First-principles data

Compound & Functional & Remark & Magnetization M [μ_B/atom] \\
\hline
cubic perovskite rubidium cobalt fluoride & DFT-PBE & in its own antiferromagnetic order & 0.00 \\